Si solute at the Σ9(114)[1-10] STGB in bcc Mo, lowest-energy site, one solute atom per 0.84 nm² by r²SCAN → distance between the silicon solute and its closest molybdenum neighbor 2.54 Å, net Bader charge of the Si solute -0.72 e, Voronoi atomic volume of segregated Si 14.2 Å³